DFT results

With r2SCAN, we obtain for Co8Ga (I4/mmm) an E_form of -0.05 eV per atom.